compound & case & functional & remark & result \\
\hline
gaseous Mo(CH2CHCH2)Cp(CO)2 & 10 Pa in 100 Pa of N2 & unimolecular rate theory on ωB97M(2)//PBE0-D3(BJ) & the same calculation in ωB97M-V missed its lab check on main-group rates; a ground state's spin is unsure & common logarithm of the upper bound to the total one-step unimolecular thermal decomposition rate in s⁻¹ at 100 °C -10.2; common logarithm of the upper bound to the total one-step unimolecular thermal decomposition rate in s⁻¹ at 200 °C -4.1; common logarithm of the upper bound to the total one-step unimolecular thermal decomposition rate in s⁻¹ at 300 °C -0.2; common logarithm of the upper bound to the total one-step unimolecular thermal decomposition rate in s⁻¹ at 400 °C 2.6; lower bound on the temperature at which the total one-step unimolecular decomposition rate reaches 0.01 s⁻¹ 250 °C \\
gaseous CH3CH(CH3)NH2 & 10 Pa diluted in 100 Pa N2 & unimolecular rate theory on PBE0-D3(BJ) & the same calculation in ωB97M-V missed its lab check on main-group rates & common logarithm of the upper bound to the total one-step unimolecular thermal decomposition rate in s⁻¹ at 100 °C -25.6; common logarithm of the upper bound to the total one-step unimolecular thermal decomposition rate in s⁻¹ at 200 °C -16.8; common logarithm of the upper bound to the total one-step unimolecular thermal decomposition rate in s⁻¹ at 300 °C -10.6; common logarithm of the upper bound to the total one-step unimolecular thermal decomposition rate in s⁻¹ at 400 °C -6.1; lower bound on the temperature at which the total one-step unimolecular decomposition rate reaches 0.01 s⁻¹ 535 °C \\
gaseous WBr3 & 10 Pa in 100 Pa of N2 & unimolecular rate theory on CCSD(T)//PBE0-D3(BJ) & the same calculation in ωB97M-V missed its lab check on main-group rates; a ground state's spin is unsure & common logarithm of the upper bound to the total one-step unimolecular thermal decomposition rate in s⁻¹ at 100 °C -36.0; common logarithm of the upper bound to the total one-step unimolecular thermal decomposition rate in s⁻¹ at 200 °C -25.7; common logarithm of the upper bound to the total one-step unimolecular thermal decomposition rate in s⁻¹ at 300 °C -19.1; common logarithm of the upper bound to the total one-step unimolecular thermal decomposition rate in s⁻¹ at 400 °C -14.6 \\
gaseous TiI4 & 10 Pa diluted in 100 Pa N2 & unimolecular rate theory on r2SCAN-D4//PBE0-D3(BJ) & the same calculation in ωB97M-V missed its lab check on main-group rates & common logarithm of the upper bound to the total one-step unimolecular thermal decomposition rate in s⁻¹ at 100 °C -19.2; common logarithm of the upper bound to the total one-step unimolecular thermal decomposition rate in s⁻¹ at 200 °C -12.3; common logarithm of the upper bound to the total one-step unimolecular thermal decomposition rate in s⁻¹ at 300 °C -7.9; common logarithm of the upper bound to the total one-step unimolecular thermal decomposition rate in s⁻¹ at 400 °C -4.9; lower bound on the temperature at which the total one-step unimolecular decomposition rate reaches 0.01 s⁻¹ 540 °C \\
gaseous CH2CCH2 & 10 Pa diluted in 100 Pa N2 & unimolecular rate theory on r2SCAN-D4//PBE0-D3(BJ) & the same calculation in ωB97M-V missed its lab check on main-group rates; faster routes may be missing & common logarithm of the upper bound to the total one-step unimolecular thermal decomposition rate in s⁻¹ at 100 °C -34.0; common logarithm of the upper bound to the total one-step unimolecular thermal decomposition rate in s⁻¹ at 200 °C -23.5; common logarithm of the upper bound to the total one-step unimolecular thermal decomposition rate in s⁻¹ at 300 °C -16.7; common logarithm of the upper bound to the total one-step unimolecular thermal decomposition rate in s⁻¹ at 400 °C -12.0 \\
gaseous Co(tmeda)Cl2 & 10 Pa in 100 Pa of N2, tmeda: tetramethylethylenediamine & unimolecular rate theory on PBE0-D3(BJ) & the same calculation in ωB97M-V missed its lab check on main-group rates & common logarithm of the upper bound to the total one-step unimolecular thermal decomposition rate in s⁻¹ at 100 °C -10.7; common logarithm of the upper bound to the total one-step unimolecular thermal decomposition rate in s⁻¹ at 200 °C -4.5; common logarithm of the upper bound to the total one-step unimolecular thermal decomposition rate in s⁻¹ at 300 °C -0.5; common logarithm of the upper bound to the total one-step unimolecular thermal decomposition rate in s⁻¹ at 400 °C 2.3; lower bound on the temperature at which the total one-step unimolecular decomposition rate reaches 0.01 s⁻¹ 260 °C \\
gaseous NH2CH2CH2NH2 & 10 Pa diluted in 100 Pa N2 & unimolecular rate theory on CCSD(T)//PBE0-D3(BJ) & the same calculation in ωB97M-V missed its lab check on main-group rates & common logarithm of the upper bound to the total one-step unimolecular thermal decomposition rate in s⁻¹ at 100 °C -25.1; common logarithm of the upper bound to the total one-step unimolecular thermal decomposition rate in s⁻¹ at 200 °C -15.7; common logarithm of the upper bound to the total one-step unimolecular thermal decomposition rate in s⁻¹ at 300 °C -9.6; common logarithm of the upper bound to the total one-step unimolecular thermal decomposition rate in s⁻¹ at 400 °C -5.4; lower bound on the temperature at which the total one-step unimolecular decomposition rate reaches 0.01 s⁻¹ 520 °C \\
gaseous cyclo[C(CH2)CHCHCHCH] & 10 Pa in 100 Pa of N2 & unimolecular rate theory on r2SCAN-D4//PBE0-D3(BJ) & the same calculation in ωB97M-V missed its lab check on main-group rates; faster routes may be missing & common logarithm of the upper bound to the total one-step unimolecular thermal decomposition rate in s⁻¹ at 100 °C -45.4; common logarithm of the upper bound to the total one-step unimolecular thermal decomposition rate in s⁻¹ at 200 °C -32.2; common logarithm of the upper bound to the total one-step unimolecular thermal decomposition rate in s⁻¹ at 300 °C -23.5; common logarithm of the upper bound to the total one-step unimolecular thermal decomposition rate in s⁻¹ at 400 °C -17.4 \\
gaseous Ir(acac)(CO)2 & 10 Pa in 100 Pa of N2, acac: acetylacetonate & unimolecular rate theory on ωB97M(2)//PBE0-D3(BJ) & the same calculation in ωB97M-V missed its lab check on main-group rates & common logarithm of the upper bound to the total one-step unimolecular thermal decomposition rate in s⁻¹ at 100 °C -22.4; common logarithm of the upper bound to the total one-step unimolecular thermal decomposition rate in s⁻¹ at 200 °C -13.7; common logarithm of the upper bound to the total one-step unimolecular thermal decomposition rate in s⁻¹ at 300 °C -8.1; common logarithm of the upper bound to the total one-step unimolecular thermal decomposition rate in s⁻¹ at 400 °C -4.2; lower bound on the temperature at which the total one-step unimolecular decomposition rate reaches 0.01 s⁻¹ 475 °C \\
gaseous MoOF & 10 Pa in 100 Pa of N2 & unimolecular rate theory on ωB97M(2)//PBE0-D3(BJ) & the same calculation in ωB97M-V missed its lab check on main-group rates & common logarithm of the upper bound to the total one-step unimolecular thermal decomposition rate in s⁻¹ at 100 °C -72.1; common logarithm of the upper bound to the total one-step unimolecular thermal decomposition rate in s⁻¹ at 200 °C -54.8; common logarithm of the upper bound to the total one-step unimolecular thermal decomposition rate in s⁻¹ at 300 °C -43.6; common logarithm of the upper bound to the total one-step unimolecular thermal decomposition rate in s⁻¹ at 400 °C -35.7 \\
gaseous Ni(Me-amd)2 & 10 Pa in 100 Pa of N2, Me-amd: N,N'-dimethylacetamidinate & unimolecular rate theory on ωB97M(2)//PBE0-D3(BJ) & the same calculation in ωB97M-V missed its lab check on main-group rates; the fastest channel needs a change of spin, so may be far slower & common logarithm of the upper bound to the total one-step unimolecular thermal decomposition rate in s⁻¹ at 100 °C -19.3; common logarithm of the upper bound to the total one-step unimolecular thermal decomposition rate in s⁻¹ at 200 °C -10.5; common logarithm of the upper bound to the total one-step unimolecular thermal decomposition rate in s⁻¹ at 300 °C -4.7; common logarithm of the upper bound to the total one-step unimolecular thermal decomposition rate in s⁻¹ at 400 °C -1.8; lower bound on the temperature at which the total one-step unimolecular decomposition rate reaches 0.01 s⁻¹ 390 °C \\
gaseous RhCp(CO)2 & 10 Pa diluted in 100 Pa N2 & unimolecular rate theory on PBE0-D3(BJ) & the same calculation in ωB97M-V missed its lab check on main-group rates; a ground state's spin is unsure & common logarithm of the upper bound to the total one-step unimolecular thermal decomposition rate in s⁻¹ at 100 °C -15.4; common logarithm of the upper bound to the total one-step unimolecular thermal decomposition rate in s⁻¹ at 200 °C -8.3; common logarithm of the upper bound to the total one-step unimolecular thermal decomposition rate in s⁻¹ at 300 °C -3.7; common logarithm of the upper bound to the total one-step unimolecular thermal decomposition rate in s⁻¹ at 400 °C -0.5; lower bound on the temperature at which the total one-step unimolecular decomposition rate reaches 0.01 s⁻¹ 350 °C \\
gaseous BH2N(CH3)2 & 10 Pa diluted in 100 Pa N2 & unimolecular rate theory on CCSD(T)//PBE0-D3(BJ) & the same calculation in ωB97M-V missed its lab check on main-group rates; faster routes may be missing & common logarithm of the upper bound to the total one-step unimolecular thermal decomposition rate in s⁻¹ at 100 °C -32.6; common logarithm of the upper bound to the total one-step unimolecular thermal decomposition rate in s⁻¹ at 200 °C -21.4; common logarithm of the upper bound to the total one-step unimolecular thermal decomposition rate in s⁻¹ at 300 °C -14.2; common logarithm of the upper bound to the total one-step unimolecular thermal decomposition rate in s⁻¹ at 400 °C -9.1; lower bound on the temperature at which the total one-step unimolecular decomposition rate reaches 0.01 s⁻¹ 630 °C \\
gaseous SiCl2I2 & 10 Pa diluted in 100 Pa N2 & unimolecular rate theory on PBE0-D3(BJ) & the same calculation in ωB97M-V missed its lab check on main-group rates & common logarithm of the upper bound to the total one-step unimolecular thermal decomposition rate in s⁻¹ at 100 °C -23.0; common logarithm of the upper bound to the total one-step unimolecular thermal decomposition rate in s⁻¹ at 200 °C -15.1; common logarithm of the upper bound to the total one-step unimolecular thermal decomposition rate in s⁻¹ at 300 °C -10.2; common logarithm of the upper bound to the total one-step unimolecular thermal decomposition rate in s⁻¹ at 400 °C -6.8; lower bound on the temperature at which the total one-step unimolecular decomposition rate reaches 0.01 s⁻¹ 635 °C \\
gaseous Al(iPr-amd)I2 & 10 Pa in 100 Pa of N2, iPr-amd: N,N'-diisopropylacetamidinate & unimolecular rate theory on r2SCAN-D4//PBE0-D3(BJ) & the same calculation in ωB97M-V missed its lab check on main-group rates & common logarithm of the upper bound to the total one-step unimolecular thermal decomposition rate in s⁻¹ at 100 °C -19.5; common logarithm of the upper bound to the total one-step unimolecular thermal decomposition rate in s⁻¹ at 200 °C -11.5; common logarithm of the upper bound to the total one-step unimolecular thermal decomposition rate in s⁻¹ at 300 °C -6.0; common logarithm of the upper bound to the total one-step unimolecular thermal decomposition rate in s⁻¹ at 400 °C -2.1; lower bound on the temperature at which the total one-step unimolecular decomposition rate reaches 0.01 s⁻¹ 400 °C \\
gaseous cyclo[C(CCH)CHCHCHCHCH] & 10 Pa diluted in 100 Pa N2 & unimolecular rate theory on CCSD(T)//PBE0-D3(BJ) & the same calculation in ωB97M-V missed its lab check on main-group rates; faster routes may be missing & common logarithm of the upper bound to the total one-step unimolecular thermal decomposition rate in s⁻¹ at 100 °C -48.7; common logarithm of the upper bound to the total one-step unimolecular thermal decomposition rate in s⁻¹ at 200 °C -34.7; common logarithm of the upper bound to the total one-step unimolecular thermal decomposition rate in s⁻¹ at 300 °C -25.6; common logarithm of the upper bound to the total one-step unimolecular thermal decomposition rate in s⁻¹ at 400 °C -19.1 \\